Within r2SCAN, CaCuMgSi<sub>2</sub> (I-4m2) (lattice parameters set to CaAgMgSi<sub>2</sub> values) is found to have a lowest zone-center optical phonon frequency (negative if imaginary) of 100.8 cm^-1.